formula; case; theory; remark; result
silicon monovacancy near the interface of SiO₂ with the (111) face of silicon; site with 4 bonded Si neighbours, 7.8 Å into Si from interface 2; TASK; "one site in one model; a nearby site is lower; a lower state of another sort isn't counted; the same calculation in HSE06 missed its lab check"; "effective correlation energy U for defect charge q = +1 0.15 eV; effective correlation energy U for defect charge q = 0 0.90 eV; effective correlation energy U for defect charge q = -1 0.13 eV"
near-interface N_O in an a-HfO₂/a-InGaZn₄O₇ stack; 0.7 Å deep in the a-HfO₂ layer measured from interface 2, bonded to 3 Hf; r2SCAN; "one site in one model; includes a wider rearrangement of the stack; not converged with the cell's size; the same calculation in HSE06 missed its lab check"; effective correlation energy U for defect charge q = +1 0.44 eV
an O vacancy near the interface of amorphous La2O3 on amorphous SiO2; 6.1 Å into the amorphous La2O3 from interface 1, at a site bonded to 4 La; TASK; "one site in one model; a nearby site is lower; a lower state of another sort isn't counted; includes a wider rearrangement of the stack; not converged with the cell's size; a lower structure may be missing; the same calculation in HSE06 missed its lab check"; effective correlation energy U for defect charge q = +1 1.11 eV
O vacancy in the interfacial region of orthorhombic HfO₂(100) on amorphous SiO₂; 5.7 Å on the HfO₂ (orthorhombic) side of interface 2, site bonded to 3 hafnium atoms; r2SCAN; "one site in one model; a nearby site is lower; a lower state of another sort isn't counted; the same calculation in HSE06 missed its lab check"; effective correlation energy U for defect charge q = +1 0.46 eV
V_O near the a-HfO₂/1L-WSe₂ interface; 4.6 Å deep in the a-HfO₂ layer measured from interface 1, bonded to 4 Hf; HISS; "one site in one model; a lower structure may be missing; the same calculation in HSE06 missed its lab check"; effective correlation energy U for defect charge q = +1 -0.33 eV
interstitial O in amorphous In-Zn oxide (In:Zn = 1:1); at a site where it rests at charge 0 as a peroxide ion, with O bonded to Zn at 1.96 Å, Zn at 2.09 Å, and O bonded to Zn at 2.06 Å, In at 2.13 Å; r2SCAN; "a learned potential made the glass; not checked against measurements, and a related check on crystals missed; a single hole may be bound too weakly; one site in one model"; effective electron correlation energy (U) -0.10 eV
O vacancy in the near-interface region of the SiO₂/4H-SiC stack with polar interfaces, model 3; 2.7 Å into the amorphous SiO₂ from interface 1, the Si face (0001) of 4H-SiC against SiO₂, site bonded to 2 Si; r2SCAN; "one site in one model; the same calculation in HSE06 missed its lab check"; effective correlation energy U for defect charge q = +1 -0.89 eV
interstitial H near the interface of HfO2 on Ge(001); 0.2 Å into the amorphous HfO2 from interface 1, the upper (001) face of Ge against HfO2, bonded to 1 O at charge +1, bonded to 1 O at charge -1; TASK; "one site in one model; includes a wider rearrangement of the stack; the H stays a proton, with its electrons on the stack's own atoms; not converged with the cell's size; the same calculation in HSE06 missed its lab check"; effective correlation energy U for defect charge q = 0 -0.70 eV
Ga substituting for Al near the interface of Al₂O₃ on GaN(0001); Ga-face (0001) GaN/a-Al₂O₃ interface 1, site 4.8 Å into the Al₂O₃, bonded to 4 O; TASK; "one site in one model; the same calculation in HSE06 missed its lab check"; effective correlation energy U for defect charge q = -1 -0.40 eV
Ga vacancy near the interface of SiO₂ on the polar faces of Al₀.₂₅Ga₀.₇₅N; IF 1, metal-face (0001) Al₀.₂₅Ga₀.₇₅N against SiO₂, depth 5.8 Å in Al₀.₂₅Ga₀.₇₅N, NN: 4 N; HISS; "one site in one model; not converged with the cell's size; an unsure charge correction; the same calculation in HSE06 missed its lab check"; effective correlation energy U for defect charge q = -2 0.47 eV
an O vacancy near the interface of orthorhombic Hf0.5Zr0.5O2(100) on amorphous Al2O3; 1.0 Å into the amorphous Al2O3 from interface 2, at a site bonded to 2 Al + 1 Zr; r2SCAN; "one site in one model; a lower structure may be missing; the same calculation in HSE06 missed its lab check"; effective correlation energy U for defect charge q = +1 0.48 eV
O interstitial near SiO₂ on both polar faces of GaN; 3.0 Å into the GaN from interface 1, the Ga face, (0001), of GaN against SiO2, bonded to 4 Ga at charge +2, bonded to 3 Ga + 1 N at charge 0; TASK; "one site in one model; includes a wider rearrangement of the stack; the defect moves or rebonds away from this site; the same calculation in HSE06 missed its lab check"; effective correlation energy U for defect charge q = +1 1.16 eV
an O vacancy near the interface of SiO2 on Si3N4 (model 2); 4.2 Å into the amorphous SiO2 from interface 1, at a site bonded to 2 Si; HSE06; "one site in one model; this method missed its lab check"; effective correlation energy U for defect charge q = +1 -3.48 eV
an O vacancy near the interface of amorphous HfO2 on amorphous Al2O3; 4.1 Å into the amorphous Al2O3 from interface 1, at a site bonded to 3 Al; TASK; "one site in one model; a nearby site is lower; a lower state of another sort isn't counted; not converged with the cell's size; a lower structure may be missing; the same calculation in HSE06 missed its lab check"; effective correlation energy U for defect charge q = +1 -0.07 eV
interstitial Cl near the interface of HfO2/SiO2 on Si(001) (model 2); 1.7 Å into the amorphous SiO2 from interface 4, the lower (001) face of Si against SiO2, bonded to 1 Si at charge +1, bonded to 1 Hf + 1 Si at charge -1; TASK; "one site in one model; its rebonding leaves an atom further out short of a bond; not converged with the cell's size; its depth differs with its charge; the same calculation in HSE06 missed its lab check"; effective correlation energy U for defect charge q = 0 0.73 eV
single N-for-O substitution in a low-density model of amorphous InGaZnO₄ at 4.75 g/cm³; site average; DD-PBE0; "a learned potential made the glass; not checked against measurements, and a related check on crystals missed; a single hole may be bound too weakly"; effective electron correlation energy (U) 0.60 eV
an O vacancy near the interface of amorphous La2O3 on amorphous HfO2; 0.5 Å into the amorphous HfO2 from interface 1, at a site bonded to 2 Hf + 2 La; HSE06; "one site in one model; a lower structure may be missing; this method missed its lab check"; effective correlation energy U for defect charge q = +1 0.05 eV
interstitial-type O defect near the boundary of non-crystalline ZrO₂ on non-crystalline Al₂O₃; z = 5.1 Å into a-Al₂O₃ (z = 0 at interface 2), nearest bonded atoms 2 O at q = +2 and 3 Al at q = -2; HISS; "one site in one model; the defect moves or rebonds away from this site; its depth differs with its charge; the same calculation in HSE06 missed its lab check"; "effective correlation energy U for defect charge q = +1 -0.17 eV; effective correlation energy U for defect charge q = 0 1.29 eV"
vacant As site close to the coherent, pseudomorphic In₀.₅Al₀.₅As/In₀.₅Ga₀.₅As(001) interface; 6.6 Å deep in In₀.₅Ga₀.₅As from interface 1, site coordinated by 2 Ga and 2 In; TASK; "one site in one model; the defect moves or rebonds away from this site; not converged with the cell's size; the same calculation in HSE06 missed its lab check"; effective correlation energy U for defect charge q = -2 -0.16 eV
a Ga vacancy near the interface of pseudomorphic Al0.25Ga0.75N on GaN(0001); 1.0 Å into the GaN from interface 1, the Ga face, (0001), of GaN against Al0.25Ga0.75N, at a site bonded to 4 N; r2SCAN; "one site in one model; the same calculation in HSE06 missed its lab check"; "effective correlation energy U for defect charge q = -1 0.39 eV; effective correlation energy U for defect charge q = -2 0.41 eV"
H interstitial at the SiO₂/Si₀.₇₅Ge₀.₂₅(001) interface (Si₀.₇₅Ge₀.₂₅ strained to Si); z = 0.9 Å into a-SiO₂ (z = 0 at interface 2), nearest bonded atoms 1 O at q = +1 and 1 Si at q = -1; HSE06; "one site in one model; its rebonding leaves an atom further out short of a bond; a lower state of another sort isn't counted; this method missed its lab check"; effective correlation energy U for defect charge q = 0 0.03 eV
Zn on Si's site near the interface of amorphous SiO2 on amorphous InGaZnO4; 2.1 Å into the amorphous SiO2 from interface 2, at a site bonded to 4 O; TASK; "one site in one model; includes a wider rearrangement of the stack; involves a charge at which the stack's own anions bond to each other; not converged with the cell's size; the same calculation in HSE06 missed its lab check"; "effective correlation energy U for defect charge q = 0 1.84 eV; effective correlation energy U for defect charge q = -1 0.08 eV"
germanium monovacancy near the interface of GeO₂ with the (001) face of germanium; interface 2, depth 0.1 Å into a-GeO₂, CN(Ge) = 1, CN(O) = 3; r2SCAN; "one site in one model; includes a wider rearrangement of the stack; the carrier is trapped on other atoms nearby; not converged with the cell's size; the same calculation in HSE06 missed its lab check"; effective correlation energy U for defect charge q = +1 -0.47 eV
O interstitial in amorphous In-Ga-O (In:Ga = 1:5); site hosting a peroxo group at defect charge 0, one O having Ga neighbors at 1.97 and 2.01 Å, its partner Ga at 1.95 Å and In at 2.23 Å; HSE06; "a learned potential made the glass; not checked against measurements, and a related check on crystals missed; a single hole may be bound too weakly; one site in one model"; effective electron correlation energy (U) -1.21 eV
N on O's site in amorphous Ga-Zn oxide (Ga:Zn = 2:1); mean over 3 sites with 2 Ga + 2 Zn around the replaced O; HSE06; "a learned potential made the glass; not checked against measurements, and a related check on crystals missed; a single hole may be bound too weakly"; effective electron correlation energy (U) -0.37 eV
interstitial-type H defect near the boundary of non-crystalline Y₂O₃ on non-crystalline SiO₂; d = 5.6 Å into a-Y₂O₃ (interface 2), coordination 1 O + 1 Y for charge +1 and 4 Y for charge -2; HISS; "one site in one model; the H stays a proton, with its electrons on the stack's own atoms; its depth differs with its charge; the same calculation in HSE06 missed its lab check"; "effective correlation energy U for defect charge q = 0 -2.16 eV; effective correlation energy U for defect charge q = -1 3.80 eV"
Ga on Si's site near the interface of Si3N4 on the polar faces of GaN; 5.6 Å into the amorphous Si3N4 from interface 1, the Ga face, (0001), of GaN against Si3N4, at a site bonded to 4 N; TASK; "one site in one model; includes a wider rearrangement of the stack; involves a charge at which the stack's own anions bond to each other; its depth differs with its charge; the same calculation in HSE06 missed its lab check"; effective correlation energy U for defect charge q = 0 0.16 eV
H interstitial defect near the HfO₂–GaAs(110) interface; 0.2 Å into the GaAs from interface 2, the lower (110) face of GaAs against HfO2, bonded to 1 O at charge +1, bonded to 2 Hf at charge -1; HISS; "one site in one model; its depth differs with its charge; the same calculation in HSE06 missed its lab check"; effective correlation energy U for defect charge q = 0 -1.86 eV
vacant Al site close to the coherent, pseudomorphic Al₀.₅Ga₀.₅N/GaN(0001) interface; 4.1 Å deep on the Al₀.₅Ga₀.₅N side of interface 1 with Ga-polar (0001) GaN, 4 N neighbours; r2SCAN; "one site in one model; the defect moves or rebonds away from this site; a broken-symmetry spin state; the same calculation in HSE06 missed its lab check"; effective correlation energy U for defect charge q = +1 0.23 eV
silicon monovacancy near the interface of Si₄O₅N₂ with the (001) face of silicon; 0.6 Å inside Si, measured from interface 2, 2 O + 2 Si bonded; HSE06; "one site in one model; a nearby site is lower; a lower state of another sort isn't counted; the defect moves or rebonds away from this site; includes a wider rearrangement of the stack; its rebonding leaves an atom further out short of a bond; this method missed its lab check"; effective correlation energy U for defect charge q = -1 -0.11 eV
interstitial-type O defect near the boundary of non-crystalline HfO₂ on non-crystalline In₂O₃; a-HfO₂, 0.0 Å from interface 1, neighbours 1 Hf + 2 O at q = +2, 2 Hf + 1 In at q = -2; HISS; "one site in one model; not converged with the cell's size; the same calculation in HSE06 missed its lab check"; "effective correlation energy U for defect charge q = +1 0.10 eV; effective correlation energy U for defect charge q = 0 1.49 eV; effective correlation energy U for defect charge q = -1 -1.11 eV"
near-interface Zn_Hf in an a-HfO₂/a-InGaZnO₄ stack; 1.3 Å deep in the a-HfO₂ layer measured from interface 2, bonded to 6 O; r2SCAN; "one site in one model; includes a wider rearrangement of the stack; involves a charge at which the stack's own anions bond to each other; the same calculation in HSE06 missed its lab check"; "effective correlation energy U for defect charge q = +1 0.11 eV; effective correlation energy U for defect charge q = 0 0.51 eV; effective correlation energy U for defect charge q = -1 -0.19 eV"